Calculated properties

compound & space group & case & theory & surface energy [J m⁻²] & lab value \\
\hline
ordered Sc$_{0.5}$Al$_{0.5}$N & R$\bar{3}$m & (10$\bar{1}$0) face, thickness t = 4.4 Å & PET-MAD-S 1.6 (machine-learned potential) & 2.99 & - \\
zinc telluride & P6$_{3}$mc & (10$\bar{1}$0) face, thickness t = 3.7 Å & MACE-MPA-0 (machine-learned potential) & 0.17 & ZnTe (F-43m): surface energy = 0.56 J/m² ((110) face, fracture energy, fracture experiments) \\